{"formula": "Ti2 W3", "sg": "#166", "xc": "SevenNet-0 (machine-learned potential)", "formation energy [eV/atom]": -0.28}
{"formula": "As1 Ga3 P1 Sb1", "sg": "#156", "xc": "GGA-PBEsol", "formation energy [eV/atom]": -0.23}
{"formula": "In2SnGeTe6", "sg": "P31m", "xc": "r2SCAN+D3(BJ)", "formation energy [eV/atom]": -0.26}
{"formula": "Cs2 Fe1 O6 Sr1", "sg": "#225", "xc": "r²SCAN", "remark": "not the ground state; doubtful", "formation energy [eV/atom]": -1.33}
{"formula": "ordered Si1.5Ge0.5C", "sg": "#119", "xc": "DFT-LDA", "remark": "doubtful: it includes the strain energy of another functional's geometry", "formation energy [eV/atom]": 0.18}
{"formula": "Ag2 Bi1 Br3 Cl3 Na1", "sg": "#1", "xc": "rVV10", "remark": "doubtful: it includes the strain energy of another functional's geometry", "formation energy [eV/atom]": -1.03}
{"formula": "CaGeTe2", "sg": "R-3m", "xc": "PET-MAD-S 1.6 (machine-learned potential)", "formation energy [eV/atom]": -0.92}
{"formula": "Mg1 Ni3 Sc4", "sg": "#229", "xc": "TPSS", "formation energy [eV/atom]": -0.26}
{"formula": "Hf1 N2 Pt3 Zr4", "sg": "#69", "xc": "HSE", "formation energy [eV/atom]": -0.52}
{"formula": "ordered Hg0.5Zn0.5SnTe2", "sg": "#12", "xc": "PET-MAD-S 1.6 (machine-learned potential)", "formation energy [eV/atom]": -0.22}
{"formula": "Cs2PtF6", "sg": "Fm-3m", "xc": "rSCAN", "remark": "doubtful: it includes the strain energy of another functional's geometry", "formation energy [eV/atom]": -2.39}
{"formula": "Ba2 Br1 N2", "sg": "#15", "xc": "HSE", "formation energy [eV/atom]": -1.16}